DFT results

formula & space group & system & theory & bulk modulus K [GPa] \\
\hline
ordered In0.5Al0.5P0.5As0.5 & P3m1, #156 & - & PBEsol & 69 \\
AuS & P21/c & - & r²SCAN & 53 \\
Nb10Si7 & P-31m & - & r²SCAN & 198 \\
Cs2NiIClBr2 & Pm & on the lattice of Cs2PtIClBr2 & PET-OMat-S (machine-learned potential) & 7 \\
ordered Mg0.4Zn0.6S0.6Te0.4 & R3m, #160 & - & MACE-MPA-0 (machine-learned potential) & 48 \\
BaSb4O6 & P4/mmm, #123 & in the BaV4O6 lattice & MACE-MPA-0 (machine-learned potential) & 271 \\
Zr3TiBi4 & P3m1 & - & HSE06 & 91 \\
LaCuAl4Ge2 & R-3m, #166 & - & r²SCAN & 86 \\
Nb4MnCrB4 & P4/m, #83 & - & PBEsol & 281 \\
Cd3PbS3Se & P4/mmm, #123 & - & PET-OMat-S (machine-learned potential) & 59 \\
WIr3Ni4 & I4/mmm, #139 & - & MACE-MPA-0 (machine-learned potential) & 275 \\
lithium hexafluorostannate & P-31m, #162 & - & PBEsol & 62 \\